Crystal & Case & Theory & Remark & Segregation energy from a substitutional site in bulk HfO2 (negative if bound) [eV] \\
\hline
monoclinic HfO2 (-111) twin boundary, Si on Hf site & substituting on the most compressed Hf site, charge 0, one solute atom per 1.32 nm² & r2SCAN & not checked against measurements & -0.65 \\